Calculated properties

Compound; Symmetry; observed; Functional; Result
tetragonal GaAl2PAs2; No. 119; -; PET-MAD-S 1.6 (machine-learned potential); "VRH shear modulus G 42.02 GPa; VRH Young's modulus 104.9 GPa; elastic modulus C11 133.4 GPa; elastic modulus C12 24.41 GPa; elastic modulus C13 50.79 GPa; elastic modulus C33 106.7 GPa"
rhombohedral GaAlSb2; No. 160; -; SevenNet-0 (machine-learned potential); "VRH shear modulus G 16.83 GPa; VRH Young's modulus 44.91 GPa; elastic modulus C11 68.96 GPa; elastic modulus C12 34.45 GPa; elastic modulus C13 32.27 GPa; elastic modulus C33 71.13 GPa"
monoclinic Co3Cu; No. 12; -; EAM (force field); "VRH shear modulus G 62.05 GPa; VRH Young's modulus 165.5 GPa; Poisson's ratio (Hill) 0.334; longitudinal sound velocity vl (polycrystalline) 5.303 km/s; polycrystalline transverse sound velocity 2.651 km/s; ΘD (elastic) 394.5 K"
monoclinic Cd5S4Se; No. 8; -; PET-OMat-S (machine-learned potential); "VRH shear modulus G 17.13 GPa; VRH Young's modulus 46.22 GPa; Poisson's ratio (Hill) 0.349; longitudinal sound velocity vl (polycrystalline) 3.943 km/s; polycrystalline transverse sound velocity 1.898 km/s; ΘD (elastic) 212.1 K"
tetragonal InAgO; No. 123; -; MACE-MPA-0 (machine-learned potential); "VRH shear modulus G 6.69 GPa; VRH Young's modulus 19.53 GPa; elastic modulus C11 94.59 GPa; elastic modulus C12 75.34 GPa; elastic modulus C13 67.61 GPa; elastic modulus C33 143.6 GPa"
B3 MgO; -; "MgO (cubic, Fm-3m): Young's modulus = 300 GPa (polycrystal, 293 K); MgO (periclase, Fm-3m): shear modulus = 130 GPa (298 K)"; PBEsol+U; "VRH shear modulus G 45.61 GPa; VRH Young's modulus 121.4 GPa; elastic modulus C11 145.7 GPa; elastic modulus C12 106.7 GPa; elastic modulus C44 79.64 GPa"
monoclinic In3AlAs2Bi2; No. 8; -; PET-OMat-S (machine-learned potential); "VRH shear modulus G 21.03 GPa; VRH Young's modulus 53.65 GPa; Poisson's ratio (Hill) 0.276; longitudinal sound velocity vl (polycrystalline) 3.384 km/s; polycrystalline transverse sound velocity 1.882 km/s; ΘD (elastic) 194.9 K"
hexagonal TaTiN2; No. 187; -; PET-OMAD-S (machine-learned potential); "VRH shear modulus G 176.4 GPa; VRH Young's modulus 436.8 GPa; elastic modulus C11 517.1 GPa; elastic modulus C12 137.1 GPa; elastic modulus C13 135.5 GPa; elastic modulus C33 663.8 GPa"